First-principles data

YSc₆GaN₈ (yttrium scandium gallium nitride) [No. 25], neutral antisite Y on the Sc sublattice (site 5 of 6), supercell size: 32 atoms, reference: pure elements; SevenNet-l3i5+D3(BJ) (machine-learned potential); ΔEf 1.26 eV
ThIrSi₃ (thorium iridium silicide) [No. 107], neutral H at an interstitial site, supercell size: 25 atoms, reference: pure elements; r2SCAN+SOC; ΔEf 0.99 eV
SrCaMnSe₃ (strontium calcium manganese selenide) [No. 63], neutral Se vacancy (6-fold site), supercell size: 36 atoms, reference: pure elements; SevenNet-0 (machine-learned potential) (remark: not the ground state); ΔEf 3.22 eV
Ti2IrNiCu2Al2 [P-4m2], neutral Al-on-Ir antisite, 32-atom cell, from the pure elements; r2SCAN+rVV10; ΔEf 1.86 eV
ordered Cd₀.₆₂₅Zn₀.₃₇₅Se [No. 8], neutral Cd vacancy (site 4 of 5), supercell size: 32 atoms, reference: pure elements; PBEsol; ΔEf 3.02 eV
V₂W₃CN₄ [No. 156], neutral N vacancy (site 3 of 4), supercell size: 40 atoms, reference: pure elements; BEEF-vdW (remark: doubtful: it includes the strain energy of another functional's geometry); ΔEf -0.10 eV
BaSrPdAl [R3m], neutral Pd vacancy, 28-atom cell, from the pure elements; PBEsol; ΔEf 2.20 eV
In4P2AsSb [P-4m2], neutral As-on-P antisite, 32-atom cell, from the pure elements; HSE06; ΔEf -0.11 eV
Hf6TiC5N2 [Cm], neutral Hf vacancy (site 1 of 6), 42-atom cell, from the pure elements; r²SCAN; ΔEf 7.71 eV
Hf₄MnFe₃ intermetallic [No. 123], neutral antisite Hf on the Mn sublattice, supercell size: 32 atoms, reference: pure elements; PBEsol; ΔEf 2.19 eV
Cd₄HgZnTe₆ (cadmium mercury zinc telluride) [No. 8], neutral Cd vacancy (site 4 of 4), supercell size: 36 atoms, reference: pure elements; PBEsol; ΔEf 2.23 eV
Bi₃Se₃O [No. 176], neutral Bi vacancy, supercell size: 28 atoms, reference: pure elements; vdW-DF3-opt2 (remark: doubtful: it includes the strain energy of another functional's geometry); ΔEf 0.32 eV
Mn2Au3 [Fmmm], neutral Mn vacancy, 30-atom cell, Mn-rich; HSE06 (remark: doubtful: it includes the strain energy of another functional's geometry); ΔEf 1.08 eV
CoGa4Al [I4/mcm], neutral Ga vacancy, 24-atom cell, from the pure elements; SOGGA11 (remark: doubtful: it includes the strain energy of another functional's geometry); ΔEf 0.32 eV
Ga₅Al₂As₆Sb [No. 160], neutral Ga vacancy (site 4 of 5), supercell size: 42 atoms, reference: pure elements; HSE06 (remark: doubtful: it includes the strain energy of another functional's geometry); ΔEf 3.98 eV
YScAlN₃ (yttrium scandium aluminum nitride) [No. 156], neutral Sc vacancy (site 1 of 2), supercell size: 48 atoms, reference: pure elements; r²SCAN; ΔEf 9.85 eV
KCd₂F₅ (potassium cadmium fluoride) [No. 71], neutral Cd vacancy, supercell size: 32 atoms, reference: pure elements; r2SCAN+rVV10; ΔEf 8.63 eV
rock-salt LaSb [Fm-3m], neutral H interstitial, 32-atom cell, Sb-rich; PBEsol; ΔEf 0.51 eV
LaZnF₅ (lanthanum zinc fluoride) [No. 15], neutral F vacancy (site 1 of 3), supercell size: 28 atoms, reference: pure elements; HSE06; ΔEf 6.05 eV
In₃AlPAs₃ [No. 6], neutral interstitial In, supercell size: 32 atoms, reference: pure elements; PBEsol; ΔEf 2.93 eV
HfVCo₄ intermetallic [No. 216], neutral Co vacancy, supercell size: 24 atoms, reference: pure elements; MS-PBEl (remark: doubtful: it includes the strain energy of another functional's geometry); ΔEf 2.76 eV
Sn₃GeSSe₇ [No. 156], neutral Sn vacancy (site 1 of 3), supercell size: 48 atoms, reference: pure elements; optB88-vdW (remark: doubtful: it includes the strain energy of another functional's geometry); ΔEf 2.22 eV
MgHfTi2O7 [C2], neutral O vacancy (site 3 of 4), 33-atom cell, from the pure elements; PBEsol; ΔEf 5.97 eV
MoRu₃Ni₄ intermetallic [No. 8], neutral B at an interstitial site, supercell size: 24 atoms, reference: pure elements; PBEsol; ΔEf 0.54 eV